First-principles data

Compound; Space group; Case; Theory; Remark; Result
SnCSi; P3m1, no. 156; Sn_Si^0 defect (3-fold site), 24-atom supercell, referenced to the pure elements; r2SCAN; doubtful: it includes the strain energy of another functional's geometry; formation enthalpy 1.53 eV
WMo7N8; P-6m2; Bi substituting for Mo (site 4 of 4), 14.3% Bi; PBEsol; -; electronic density of states near the Fermi level (within about 0.4 eV) 0.334 states/eV per atom
Sn2Pt2S2SbSe5; Cm, no. 8; two widely spaced dopants; PET-MAD-S 1.6 (machine-learned potential); doubtful: it includes the strain energy of another functional's geometry; pairwise interaction energy ΔE_int (positive = repulsive) 0.708 eV
B3As2Sb; Imm2, no. 44; (100) facet, 6.9 Å slab; HSE06@PBE; -; computed minimum vertical band gap 1.375 eV
ordered CdSe0.5Te0.5; R3m, no. 160; N_Se defect, 14.3% N-doped; PBEsol; -; "lattice parameter a 4.356 angstrom; c-axis lattice parameter 21.80 angstrom; doped-site bond distance d_avg, averaged over the 4 nearest neighbours 2.165 angstrom; relative change in volume per atom -4.393 %"
SnGe4Si; P3m1, no. 156; In_Sn defect, 1-in-4 replacement; PET-OMAD-S (machine-learned potential); -; substitution energy 0.33 eV
SrCa2F6; P-3m1, no. 164; (10-10) facet, 6.8 Å slab; HSE06@PBE; -; ionization potential (IP) 9.37 eV
In2Ga4P2SbAs3; P1; -; r2SCAN; -; "orientationally averaged effective hole mass (harmonic average) 0.117 m_0; ΔH_mix relative to InGa2PAs2 (Imm2) and InGa2PSb2 (Imm2) 10.46 meV per atom"